Computed values

[r²SCAN] Ba2Cu2HfS5 [C2/m, monoclinic]: average distance from S to the nearest atom = 2.314 Å
[r²SCAN] BrHSTl2 [P2_1/m, monoclinic]: average distance from S to the nearest atom = 1.348 Å
[r²SCAN] Ba3OSSe3Si [Cm, monoclinic]: average distance from S to the nearest atom = 2.109 Å, average distance from Se to the nearest atom = 2.597 Å
[r²SCAN] H2I2K4SSe [Pm, monoclinic]: average distance from S to the nearest atom = 1.346 Å, average distance from Se to the nearest atom = 1.469 Å
[r²SCAN] AcAg2BSe2S2 [C2]: average distance from S to the nearest atom = 1.918 Å, average distance from Se to the nearest atom = 2.094 Å